DFT results

Q: What does DFT-r2SCAN give for S substituting for Cu at the coincidence interface of Al-terminated θ-CuAl2(001) with TiN(001) (one solute atom per 0.72 nm², matched at 1:4 surface cells, rotated by 0°, TiN strained by 0.3% and 0.3%) (remark: not checked against measurements; an idealized interface, with no sites tried inside the TiN)?
A: The substitutional-solute segregation energy to the CuAl₂ fracture surface from bulk CuAl₂ (negative for favorable segregation) is -2.41 eV.

Task: estimate the DFT-r2SCAN result for S substituting for Cu at the metastable form of the coincidence interface of Al-terminated θ-CuAl2(001) with N-terminated WC-type TaN(0001) (areal solute density 1/1.08 nm⁻², commensurate 3:15 surface cells, θ = 15°, ε(TaN) = 0.1%, -3.7%) (remark: not checked against measurements; an idealized interface, with no sites tried inside the TaN; the clean interface may be only metastable; a lower structure may exist; the fracture surfaces are metastable; a lower, rearranged form isn't counted; the conductor would break within itself first).
Answer: substitutional-solute segregation energy to the CuAl₂ fracture surface from bulk CuAl₂ (negative for favorable segregation) -2.68 eV

Task: estimate the r2SCAN+rVV10 result for Cl substituting for Cu at the coincidence interface of Al-terminated θ-CuAl2(001) with two sheets of graphene (solute density one per 1.08 nm², 3:20 coincidence cell, 15° rotation, graphene strained by 3.5% and -0.4%) (remark: not checked against measurements; an idealized interface, with no sites tried inside the graphene).
Answer: substitutional-solute segregation energy to the CuAl₂ fracture surface from bulk CuAl₂ (negative for favorable segregation) -3.07 eV

Task: estimate the DFT-r2SCAN result for Cl substituting for Cu at the coincidence interface of Al-terminated θ-CuAl2(001) with Ti(0001) (one solute atom per 1.08 nm², matched at 3:15 surface cells, rotated by 15°, Ti strained by 0.1% and -3.6%) (remark: not checked against measurements; an idealized interface, with no sites tried inside the Ti; the partner has distorted; the host has moments that may be an artifact; the interface was relaxed in a higher electronic state; the conductor would break within itself first).
Answer: substitutional-solute segregation energy to the CuAl₂ fracture surface from bulk CuAl₂ (negative for favorable segregation) -3.13 eV